| Formula | Symmetry | Method | Birefringence Δn calculated with HSE06 | Refractive index n (HSE06) | measured |
|---|---|---|---|---|---|
| lead(IV) sulfide (PbS2) | Pa-3 | HSE06, on the structure from r²SCAN+rVV10, of the electrons alone, at long wavelengths | 0.000 | 2.814 | - |
| MgGeTe2 | R-3m | HSE06, on the structure from r²SCAN+rVV10, of the electrons alone, at long wavelengths | 0.362 | 3.961 | - |
| NaSbTe2 | R-3m | HSE06, on the structure from r²SCAN+rVV10, of the electrons alone, at long wavelengths | 1.351 | 3.749 | - |
| Gd2Mn2O7 | Fd-3m | HSE06, on the structure from r²SCAN, of the electrons alone, at long wavelengths | 0.000 | 2.518 | - |
| 2H-MoS2 | P63/mmc | HSE06, on the structure from r²SCAN+rVV10, of the electrons alone, at long wavelengths | 1.452 | 3.364 | size of the birefringence = 2.3 (single crystal), refractive index = 4.7 (hexagonal, at 589 nm, single value for anisotropic crystal) |
| Ba2Zn2BrF7 | P21/m | HSE06, on the structure from r²SCAN, of the electrons alone, at long wavelengths | 0.038 | 1.609 | - |
| beta-tin monosulfide | Cmcm | HSE06, on the structure from r²SCAN+rVV10, of the electrons alone, at long wavelengths | 0.901 | 3.922 | SnS (orthorhombic): refractive index = 3.6 (single crystal, infrared, extrapolated to zero wavelength, excluding lattice and free-carrier parts, infrared reflection) |
| IrSiS | P21/c | HSE06, on the structure from r²SCAN+rVV10, of the electrons alone, at long wavelengths | 0.166 | 3.449 | - |
| GdAu3O6 | R-3 | HSE06, on the structure from r²SCAN, of the electrons alone, at long wavelengths | 0.367 | 2.385 | - |